Computed values

crystal & case & functional & remark & result \\
\hline
amorphous ternary oxide containing indium and zinc in a mole ratio of 1 to 2 & O atom (bonded to 2 In and 2 Zn; 2.72 Å from the defect) at two interstitial H from a split H2 (charge 0; as one H on metal and a hydroxyl; the metals nearest to either H are Zn at 1.6 Å, Zn at 2.4 Å, Zn at 2.4 Å, Zn at 2.5 Å and In at 2.6 Å) & r²SCAN & not checked against measurements; a learned potential made the glass; with the core hole its sign may differ & O 1s XPS binding energy shift (initial-state approximation) referenced to the mean of all O sites in the defect-free film -0.38 eV; initial-state O 1s core-level shift (CLS) from the same atom's binding energy in the pristine structure -0.03 eV \\
gas-phase reaction Ga(SiH3)Cl2 → GaCl2 + SiH3 & - & a collision-limit estimate on CCSD(T)//PBE0-D3(BJ) & not checked against measurements & log10(k∞,max/s⁻¹) at 200 °C -14.1; log10(k∞,max/s⁻¹) at 300 °C -8.5; log10(k∞,max/s⁻¹) at 400 °C -4.6 \\
SnF4(001) slab & reaction Sn* + 4 F* + 3 H2(g) → Sn vacancy + SnH3F(g) + 3 HF(g) at a top Sn atom (originally bonded to 6 F), 1.65 nm² cell & RPBE//r2SCAN+rVV10 & r2SCAN+rVV10 missed its lab check on which materials etch & overall reaction energy, normalised to the number of atoms removed 2.28 eV \\
bare Ag(111) & O atom (in ClMoO2; bonded to Mo, and to Ag of the surface) of the adsorbed product of the step MoO2Cl2 → MoO2Cl* + Cl*, coverage 0.87 per nm² & r2SCAN on r2SCAN+rVV10 geometries & the product may have lower forms & Bader effective charge of oxygen in the ground state -0.85 e; O Bader charge (core-hole state, incl. hole charge) -0.63 e; number of electrons gained by the adsorbate on core-hole formation from Bader analysis, which overestimates the charge transfer 0.89 \\
β-Si3N4(0001) terminated with 6.0 NH2 and 6.0 NH groups per nm² & reaction N-H* + InCp → N-In* + CpH (first ligand exchange), 1.50 nm² cell & transition-state theory on RPBE//r2SCAN+rVV10 & r2SCAN+rVV10 missed its lab check on barriers & common logarithm of the reaction rate in s⁻¹ per open site under 1 Torr of reactant gas at 100 °C -21.4; common logarithm of the reaction rate in s⁻¹ per open site under 1 Torr of reactant gas at 200 °C -16.6; common logarithm of the reaction rate in s⁻¹ per open site under 1 Torr of reactant gas at 300 °C -13.5; common logarithm of the reaction rate in s⁻¹ per open site under 1 Torr of reactant gas at 400 °C -11.3 \\
Re_4 on single-layer MoSe2 & unreacted with the surface & r2SCAN+rVV10 & this method missed its lab check; rests on an intact structure that is metastable against reacting with the surface & E_upright/heaped − E_flat -0.69 eV \\
SiHCl2F + HF → SiHClF2 + HCl (gas-phase protonolysis) & - & r2SCAN-D4//ωB97X-D3(BJ) & the same calculation in ωB97M-V missed its lab check on activation energies & enthalpy of activation at 298 K (singlet pathway, from separated reactants) 86.0 kJ mol⁻¹ \\
Ge(111):H (1 H per top Ge) & etch step (*Ge)GeH2F + HF(g) + H2O(g) → *GeH + GeH2F2(g) + H2O(g) (HF breaking the last Ge-Ge back bond, with H2O as the proton's relay), 1.25 nm² cell & HSE06-D3(BJ)//r2SCAN+rVV10 with a ωB97M-V cluster correction & r2SCAN+rVV10 missed its lab check on barriers; a higher saddle may lie on the way; the saddle covers only part of the step & ΔE‡ relative to the adsorbed reactants 1.57 eV; transition state energy ETS referenced to the free reactants 0.70 eV; reverse barrier from the adsorbed products 1.26 eV \\
single He atom on a freestanding 1H-WSe2 monolayer with one Se vacancy in the top surface & - & transition-state theory on HSE06-D3(BJ) on r2SCAN+rVV10 geometries & not checked against measurements; rough, by a factor of ten or more; no tunnelling & common logarithm of the passage rate in s⁻¹ through one opening from gas at 1 bar and 25 °C -81.2; common logarithm of the passage rate in s⁻¹ through one opening from gas at 1 bar and 400 °C -32.3 \\
amorphous In-Zn oxide (In:Zn = 5:1) & In atom (bonded to 5 O; to 4 O without the defect; 3.42 Å from the defect) at an O vacancy holding two H (charge 0; as two H on metals; the missing O was bonded to 3 In; nearest metals In at 1.8 Å, In at 2.3 Å, In at 2.4 Å, In at 3.1 Å and In at 3.3 Å) & LAK on r2SCAN geometries & such values missed their lab check, which had only other elements; a learned potential made the glass & ¹¹⁵In nuclear quadrupole coupling constant (C_Q) -246 MHz \\
a shorted capacitor of polar (Pca21) Hf0.5Zr0.5O2 (001) between N-ended VN(111) electrodes & 8 cation planes thick, ordered alloy, rock-salt VN strained to fit the film, abrupt single-domain model, polarization counted from cubic fluorite & r2SCAN+rVV10 & the same calculation in HSE06 missed its lab check; an electrode reconstructed; sensitive to spin & electron barrier Φe at the interface with positive bound polarization charge 3.30 eV; hole barrier Φh at the interface with positive bound polarization charge 1.38 eV \\
a-In–Ga–Zn–O with cation ratio In:Ga:Zn = 1:2:1 & In atom (neighbours O at 2.16, 2.20, 2.22, 2.23 and 2.26 Å; H at 2.34 Å; nearest metal Zn at 3.14 Å; 1.89 Å from the defect) at an O vacancy holding one H (charge 0; as H on metal; the missing O was bonded to 1 In, 2 Ga and 1 Zn; nearest metals Ga at 1.8 Å, In at 1.9 Å, Zn at 2.6 Å, Ga at 2.6 Å and In at 3.6 Å) & HSE06 on r2SCAN geometries & a learned potential made the glass; this form is never the stable one in HSE06 & s-projected atomic spin population (PAW sphere) 0.042 electrons; atomic p spin population (PAW sphere) 0.036 electrons; nd↑ − nd↓ in the atom's PAW sphere 0.012 electrons \\
O interstitial in amorphous InGaZnO4 (cooling rate 3 K/ps) & at a site where it rests at charge 0 as a peroxide ion, with O bonded to In at 2.19 Å, In at 2.22 Å, Zn at 2.26 Å, and O bonded to Ga at 2.10 Å, Zn at 2.11 Å & HSE & a learned potential made the glass; not checked against measurements, and a related check on crystals missed; a single hole may be bound too weakly; one site in one model & (0/−1) defect level below the bottom of the conduction band 1.02 eV; acceptor ionization energy (0/−1) 1.71 eV \\
otherwise clean GaP(110) & reaction CH3* → CH2* + H* (decomposition of an adsorbed fragment; the group's H moves to a surface P atom that is three or more bonds from its site, and its C atom bonds to a surface Ga atom that is two bonds from its site) at two bonded surface atoms (Ga-CH3 and P-H), 1.25 nm² cell & transition-state theory on HSE06-D3(BJ)//r2SCAN+rVV10 & r2SCAN+rVV10 missed its lab check on barriers & decimal log of the per-second rate constant for surmounting the reaction barrier at 400 °C -10.0; decimal log of the per-second rate constant for surmounting the reaction barrier at 550 °C -5.9; decimal log of the per-second rate constant for surmounting the reaction barrier at 700 °C -3.1 \\
gaseous B(AsH3) & name: (arsine)boron & binary-encounter-Bethe (BEB) theory on G0W0 levels//ωB97X-D3(BJ) & not checked against measurements & electron energy at the ionization cross section maximum 55 eV \\
rutile (TiO2) & osmium-on-titanium substitution (Os_Ti), charge +2, spin 1, about C2h symmetry, nucleus: O with 1 Os at 1.87 Å and 2 Ti at 2.09 to 2.10 Å, 1.87 Å from the atom with the most spin, mean of 2 alike & r2SCAN on HSE06 geometries & - & ¹⁷O quadrupole coupling constant -1.53 MHz; Voronoi spin population of the atom 0.087 electrons \\